Calculated properties

## gas-phase protolysis Mo((CH3)3CN)2Cl2 + HI → Mo((CH3)3CN)2ClI + HCl
ωB97X-D3(BJ) results
Mo-I distance (new bond in the first product): 2.61 Å
Mo-I Mayer bond order (new bond in the first product): 1.04
Hirshfeld charge on the Mo in the first product: 0.64 e
H-Cl distance (new bond in the second product): 1.28 Å
H-Cl Mayer bond order (new bond in the second product): 0.99